Simulation summary

r²SCAN predicts that Si on Hf's site next to Si on Hf's site in HfZrO4 (Pc) (polar orthorhombic phase, Hf and Zr in alternate (001) planes, charge 0, C1 symmetry) has an average Si–O bond length over 3 neighbors, defect's Si with the shorter nearest-O distance, 96-site supercell, single k-point of 1.724 Å, an average distance of 3 O neighbors from the defect's Si having the longer nearest-O distance, 96-site supercell with one k-point of 1.735 Å and a total spin moment m_spin of 0 Bohr magnetons.
RPBE at r²SCAN's lattice gives an oxygen–silicon defect pair (O(i)–Si(Al)) in alpha-alumina (R-3c, No. 167) (q = -3, point group C1) (remark: may depend on the cell's size and k-points) a ⟨d(Si–O)⟩ over 3 O neighbors of the defect Si of 1.771 Å and a minimum O-Al bond distance at the defect site of 1.771 Å.
r²SCAN gives a tantalum–silicon defect pair (Ta(Hf)–Si(Hf)) in monoclinic hafnium oxide (q = 0, point group C1) a ⟨d(Si–O)⟩ over 3 O neighbors of the defect Si of 1.679 Å and a total spin moment m_spin of 1 Bohr magnetons.